* reaction Hf(N(CH3)2)(NH2)(Cp)* → Hf(N(CH3)2)Cp(NH)* + H* on Hf/N-terminated HfN(100): rev-vdW-DF2 (remark: the barrier may be too low, as DFT didn't follow the whole path) length of the breaking N-H bond in the transition state 1.36 Å, absolute value of the transition-state imaginary frequency, frozen slab 1471 cm-1, net charge on the adsorbate at the saddle point (Bader partitioning) -0.63 e, zero-point energy correction to the forward activation energy -0.16 eV
* splitting of surface-bound NH₃ into surface-bound NH₂ and H on the Al/Ni-terminated (110) face of NiAl already carrying 6.4 NH adsorbates per square nanometer, periodic surface cell of 0.94 square nanometres: rev-vdW-DF2 length of the breaking N-H bond in the transition state 1.54 Å, absolute value of the transition-state imaginary frequency, frozen slab 985 cm-1, net charge on the adsorbate at the saddle point (Bader partitioning) -0.59 e, zero-point energy correction to the forward activation energy -0.24 eV